MnCo2S4 in P-1 by SevenNet-0 (machine-learned potential) (remark: not the ground state) → E_form -0.49 eV per atom